Simulation summary

With DFT-LDA, we obtain for the (0 0 1) surface plane of Ru4Ni [Immm] (slab thickness = 13.1 Å) a N(E) within ~0.2 eV of E_F of 1.137 states/eV per atom. With DFT (r2SCAN), we obtain for the (1 0 0) surface plane of TiTa2Ge2 [P4/mbm] (slab thickness = 6.7 Å) a N(E) within ~0.2 eV of E_F of 0.975 states/eV per atom. With SOGGA, we obtain for the (11-20) surface of CoCuSn4 [R-3m] (8.8 Å film) (remark: doubtful) a N(E) within ~0.2 eV of E_F of 0.425 states/eV per atom. Calculations on the (11-20) surface plane of ZrAuCu [P-6m2] (slab thickness = 6.7 Å) with hybrid DFT (HSE06) yield a N(E) within ~0.2 eV of E_F of 0.832 states/eV per atom. With hybrid DFT (HSE06), we obtain for the (0 1 0) surface plane of HfW3C4 [C2/m] (slab thickness = 6.2 Å) a N(E) within ~0.2 eV of E_F of 0.359 states/eV per atom. Calculations on a sheet of V3Te2 [I4/mmm] (3 layers) with DFT-LDA yield a N(E) within ~0.2 eV of E_F of 0.744 states/eV per atom. Calculations on the (1 1 0) surface plane of Ru2NiCu [P4/mmm] (slab thickness = 9.0 Å) with vdW-DF3-opt2 yield a N(E) within ~0.2 eV of E_F of 1.418 states/eV per atom. With DFT (r2SCAN), we obtain for the (10-10) surface plane of Zr3FeAl3Si2 [P-62m] (slab thickness = 22.8 Å) a N(E) within ~0.2 eV of E_F of 0.497 states/eV per atom. Calculations on the (10-10) surface plane of LaNi2Ga [P6_3/mmc] (slab thickness = 10.8 Å) with r2SCAN+rVV10 (remark: doubtful) yield a N(E) within ~0.2 eV of E_F of 0.702 states/eV per atom. Calculations on the (1 0 1) surface plane of La5YAg4 [P4/mmm] (slab thickness = 11.0 Å) with DFT (PBEsol) yield a N(E) within ~0.2 eV of E_F of 1.333 states/eV per atom. With rev-vdW-DF2, we obtain for the (11-20) surface plane of Mg6Pd2Zn [P-3m1] (slab thickness = 9.2 Å) (remark: doubtful) a N(E) within ~0.2 eV of E_F of 0.372 states/eV per atom. With BEEF-vdW, we obtain for the (1 1 0) surface plane of Zr2VN2 [C2/m] (slab thickness = 16.4 Å) a N(E) within ~0.2 eV of E_F of 0.540 states/eV per atom.